Calculated properties

Formula & Case & Method & Remark & Result \\
\hline
three-coordinated Si defect (2 × N, 1 × O neighbors) near the interface of Si(001) with Si$_2$N$_2$O & 3.4 Å into the amorphous Si2N2O from interface 2, total charge 0, reaction: Si-H + HF → Si-F + H2 & r²SCAN & one path at one site in one model; the reactants have a lower arrangement; not checked against measurements & energy of the initial state relative to the neutral passivated site alone and HF in the gas 0.07 eV \\
dangling bond on a silicon atom with two Si and one O nearest neighbors, in the vicinity of the interface of the Si(001)/SiO$_2$/HfO$_2$ stack & 0.6 Å into the Si from interface 1, the upper (001) face of Si against SiO2, total charge 0, reaction: Si-H + HF → Si-F + H2 & RPBE & one path at one site in one model; not checked against measurements & energy of the initial state relative to the neutral passivated site alone and HF in the gas 1.07 eV; energy of the transition state relative to the neutral passivated site alone and HF in the gas 1.64 eV; energy of the final state relative to the neutral passivated site alone and HF in the gas -0.97 eV; reaction energy from separated reactants to separated products -0.97 eV \\
dangling bond of N3≡Si• type near the Si$_3$N$_4$ interface with both polar faces of Al$_{0.25}$Ga$_{0.75}$N & 5.1 Å into the amorphous Si3N4 from interface 2, the N face, (000-1), of Al0.25Ga0.75N against Si3N4, total charge 0, reaction: Si-H + HF → Si-F + H2 & RPBE & one path at one site in one model; not checked against measurements & energy of the initial state relative to the neutral passivated site alone and HF in the gas 0.72 eV; energy of the transition state relative to the neutral passivated site alone and HF in the gas 2.28 eV; energy of the final state relative to the neutral passivated site alone and HF in the gas 1.70 eV; reaction energy from separated reactants to separated products -0.91 eV \\
dangling bond of N3≡Si• type near the Si$_3$N$_4$ interface with both polar faces of GaN & 5.1 Å into the amorphous Si3N4 from interface 2, the N face, (000-1), of GaN against Si3N4, total charge 0, reaction: Si-H + HF → Si-F + H2 & r2SCAN+rVV10 & one path at one site in one model; not checked against measurements & energy of the initial state relative to the neutral passivated site alone and HF in the gas -0.17 eV; energy of the transition state relative to the neutral passivated site alone and HF in the gas 1.52 eV; energy of the final state relative to the neutral passivated site alone and HF in the gas 0.84 eV; reaction energy from separated reactants to separated products -1.39 eV \\
C dangling bond on a top-layer C_Si antisite back-bonded to three C atoms near the polar-face SiO$_2$/4H-SiC interface (model 4) & 0.9 Å into the 4H-SiC from interface 1, the Si face, (0001), of 4H-SiC against SiO2, total charge 0, reaction: C-H + HF → C-F + H2 & RPBE & one path at one site in one model; an end point may not be fully relaxed; not checked against measurements & energy of the initial state relative to the neutral passivated site alone and HF in the gas 0.67 eV; energy of the final state relative to the neutral passivated site alone and HF in the gas 1.67 eV; reaction energy from separated reactants to separated products 1.11 eV \\